Computed values

* CaGe2O10SrTi2 (P2_1, No. 4), 300 K: r2SCAN meta-GGA lattice thermal conductivity (a) 3.4 W/(m K), lattice thermal conductivity (b) 3.3 W/(m K), lattice thermal conductivity (c) 2.9 W/(m K)